According to rVV10, LuHAt2 (P63/mmc) has a V/N of 27.8 Å³ per atom.
According to GFN1-xTB (tight binding), trigonal CGe4Si (P3m1) has a V/N of 20.4 Å³ per atom.
According to PBEsol, monoclinic Al4As4InP (Cm) has a V/N of 23.3 Å³ per atom.
According to optB88-vdW, trigonal PtSe6SnTi (P312) (under an applied pressure of 1.5 GPa) has a V/N of 23.8 Å³ per atom.
At the r2SCAN level, TiNb5 (Cmmm) (at 10 GPa) shows a V/N of 16.9 Å³ per atom.
According to PET-OMAD-S (machine-learned potential), tetragonal BHf5N4 (I4/m) (under an applied pressure of 3 GPa) has a V/N of 11.7 Å³ per atom.
At the LDA level, SnSi7 (Pmm2) shows a V/N of 21.2 Å³ per atom.
At the PET-OMAD-S (machine-learned potential) level, hexagonal SnZn (P-6m2) shows a V/N of 21.4 Å³ per atom.